Compound & Symmetry & System & Theory & Remark & Energy of the lowest plasmon for the best-conducting or the mean polarisation [eV] \\
\hline
WNb$_2$O$_6$ & P4$_2$/mnm, No. 136 & - & r2SCAN, for the best-conducting or the mean polarisation & - & 3.41 \\
RhSm$_2$Ca$_5$ & R$\bar{3}$m, No. 166 & - & r2SCAN, for the best-conducting or the mean polarisation & above a zero of ε1 at 4.04 eV that is too damped to count & 9.59 \\
ordered Cd$_{0.5}$Zn$_{0.5}$Ga & P4$_2$/mnm, No. 136 & - & r2SCAN, for the best-conducting or the mean polarisation & - & 11.47 \\
Ni$_8$CaF$_{24}$ & Pm$\bar{3}$, No. 200 & wavelength: 555, thickness: 200 & r2SCAN, for the best-conducting or the mean polarisation & - & 2.06 \\
AgBa$_2$ & R$\bar{3}$m, No. 166 & - & r2SCAN, for the best-conducting or the mean polarisation & above a zero of ε1 at 4.04 eV that is too damped to count & 5.04 \\
AcLa$_2$Po$_3$ & Immm, No. 71 & - & r2SCAN, for the best-conducting or the mean polarisation & above a zero of ε1 at 1.94 eV that is too damped to count & 10.18 \\
ZrMg$_4$N$_3$ & R$\bar{3}$m, No. 166 & - & r2SCAN, for the best-conducting or the mean polarisation & - & 2.17 \\
ThAsTe$_2$ & Cmcm, No. 63 & - & r2SCAN+rVV10, for the best-conducting or the mean polarisation & above a zero of ε1 at 2.74 eV that is too damped to count & 16.52 \\
Hf$_2$CaN$_3$ & Pnma, No. 62 & - & r2SCAN, for the best-conducting or the mean polarisation & - & 2.14 \\
AcTe$_3$ & Cmcm, No. 63 & wavelength: 633, thickness: 10 & r2SCAN+rVV10, for the best-conducting or the mean polarisation & above a zero of ε1 at 2.78 eV that is too damped to count & 14.72 \\
Hg$_3$Mg$_2$Ca$_3$ & P6$_3$/mcm, No. 193 & - & r2SCAN, for the best-conducting or the mean polarisation & - & 10.09 \\
Tc$_2$Zr$_{13}$ & I4/m, No. 87 & - & r2SCAN, for the best-conducting or the mean polarisation & above a zero of ε1 at 1.94 eV that is too damped to count & 16.64 \\
Tb3ThC2 & R-3m & - & r2SCAN, for the best-conducting or the mean polarisation & above a zero of ε1 at 1.69 eV that is too damped to count & 13.66 \\
Li3CaHf8Zr4N16 & I4/mmm & - & r2SCAN, for the best-conducting or the mean polarisation & - & 1.87 \\
CsCu3S3 & Pm-3n & - & r2SCAN, for the best-conducting or the mean polarisation & - & 1.91 \\
Hf$_3$NdS$_6$ & C2/m, No. 12 & - & r2SCAN+rVV10, for the best-conducting or the mean polarisation & - & 1.91 \\
Mg$_7$Dy & I4/mmm, No. 139 & - & r2SCAN, for the best-conducting or the mean polarisation & - & 11.16 \\
Mn$_2$W & P6$_3$/mmc, No. 194 & - & r2SCAN, for the best-conducting or the mean polarisation & above a zero of ε1 at 0.22 eV that is too damped to count & 22.10 \\
Bi$_2$Ca$_{11}$O$_{11}$ & Pmna, No. 53 & - & r2SCAN, for the best-conducting or the mean polarisation & above a zero of ε1 at 0.40 eV that is too damped to count & 2.69 \\
W$_6$AlO$_{15}$F$_6$ & R$\bar{3}$, No. 148 & - & r2SCAN, for the best-conducting or the mean polarisation & - & 2.16 \\
Sr3LaTiNb3O12 & R-3m & - & r2SCAN, for the best-conducting or the mean polarisation & - & 2.23 \\
IrNa$_3$B & P4/nmm, No. 129 & - & r2SCAN, for the best-conducting or the mean polarisation & above a zero of ε1 at 3.20 eV that is too damped to count & 8.48 \\
Cu2Re3O9 & P6/mmm & - & r2SCAN, for the best-conducting or the mean polarisation & - & 2.60 \\
Mg3Ti3O2N4 & P-3m1 & - & r2SCAN, for the best-conducting or the mean polarisation & - & 1.84 \\
Al$_{10}$Zn$_2$Ta$_3$ & C2/m, No. 12 & - & r2SCAN, for the best-conducting or the mean polarisation & above a zero of ε1 at 0.62 eV that is too damped to count & 17.56 \\
Hf$_2$N$_2$Cl & P$\bar{3}$m1, No. 164 & - & r2SCAN, for the best-conducting or the mean polarisation & - & 2.12 \\
Pt$_6$Sr$_4$O$_{19}$ & I23, No. 197 & wavelength: 633, thickness: 10 & PBEsol, for the best-conducting or the mean polarisation & above a zero of ε1 at 1.11 eV that is too damped to count & 22.92 \\
GaAuMg & Pnma, No. 62 & - & r2SCAN, for the best-conducting or the mean polarisation & - & 12.59 \\
Sc$_4$Ca$_3$O$_8$ & P4$_3$32, No. 212 & - & r2SCAN, for the best-conducting or the mean polarisation & - & 1.97 \\
NiCo$_3$Si$_4$ & R3, No. 146 & - & r2SCAN, for the best-conducting or the mean polarisation & above a zero of ε1 at 0.60 eV that is too damped to count & 22.08 \\
Lu$_3$GeS$_2$ & C2/c, No. 15 & - & r2SCAN, for the best-conducting or the mean polarisation & above a zero of ε1 at 1.33 eV that is too damped to count & 18.19 \\
CaY3O2N2 & C2/m & - & r2SCAN, for the best-conducting or the mean polarisation & - & 2.04 \\